With vdW-DF2, we obtain for a (11-20) slab of ordered MnS0.5Se0.5 in P3m1 (8.0 Å thick film) (remark: not the ground state) a net magnetic moment μ of 2.47 μB per atom.
With GGA-PBEsol, we obtain for the (010) surface of PtNi2 in P21/m (6.7 Å film) a net magnetic moment μ of 0.61 μB per atom.
With GGA-PBEsol, we obtain for the (010) surface of CdCoF4 in Cmmm (6.9 Å film) a net magnetic moment μ of 0.50 μB per atom.
With HSE, we obtain for the (11-20) surface of CsVBr3 in P63/mmc (14.9 Å film) (remark: not the ground state) a net magnetic moment μ of 0.60 μB per atom.
Calculations on a (100) slab of FeCo (~8 Å thick, outermost Fe replaced by Pt) with PBE+rVV10L yield a net magnetic moment μ of 1.89 μB per atom.
Calculations on a (100) film of PtPd (about 9 Å thick ({111} on the underlying cubic axes), with Ni for the outermost Pd) with GGA-PBE yield a net magnetic moment μ of 0.51 μB per atom.
With GGA-PBEsol, we obtain for the (111) surface of Fe in Im-3m (12.7 Å film) a net magnetic moment μ of 2.13 μB per atom.
With r²SCAN, we obtain for a (100) slab of VTiO4 in P-421m (4.6 Å thick film) a net magnetic moment μ of 0.17 μB per atom.